Formula & Case & Method & Remark & Result \\
\hline
the gas-phase abstraction Co(acac)2 + H → Co(CH3C(O)CHC(CH2)O)(acac) + H2 & acac: acetylacetonate & ωB97X-D3(BJ) & - & Hirshfeld atomic charge of cobalt in product 1 0.42 e; bond length d_H-H (new bond in product 2) 0.76 angstrom; H–H Mayer bond order (newly formed bond, second product) 1.00 \\
gas-phase abstraction Co(tmeda)Cl2 + CH3 → Co(CH3N(CH3)CH2CHN(CH3)CH3)Cl2 + CH4 & tmeda: tetramethylethylenediamine & ωB97X-D3(BJ) & spin-contaminated & Hirshfeld atomic charge of cobalt in product 1 0.24 e \\
gas-phase abstraction Co(tmeda)Cl2 + SiH3 → Co(tmeda)Cl + SiH3Cl & tmeda: tetramethylethylenediamine & ωB97X-D3(BJ) & - & Hirshfeld atomic charge of cobalt in product 1 -0.02 e; distance between the newly bonded Si and Cl atoms in the second product 2.05 angstrom; MBO(Si–Cl) for the new bond in the second product 1.13; Hirshfeld charge of the silicon atom in the second product 0.34 e \\